Simulation summary

Within MACE-MPA-0+D3(BJ) (machine-learned potential), rhombohedral SnMg2SiO6 (R3) (+3.6% axial strain along [0001] at fixed cross-section) is found to have an energy difference ΔE with respect to the unstrained lattice of 10.36 meV atom⁻¹ and a uniaxial stress (+ tensile, − compressive) of 8.656 GPa.

cubic strontium hafnium oxide (Pm-3m) was studied in MACE-MPA-0 (machine-learned potential), where its bulk modulus B0 equals 164 GPa.

A two-dimensional structure of WSeTe was studied in DFT-PBEsol (remark: doubtful), where its ionization energy equals 4.67 eV.

Within GFN1-xTB (tight binding), GaIn6P7 (R3m) (-1.6% biaxial strain in the (0001) plane) is found to have an energy difference ΔE with respect to the unstrained lattice of 5.195 meV atom⁻¹ and an average in-plane normal stress (+ tensile, − compressive) of -2.034 GPa.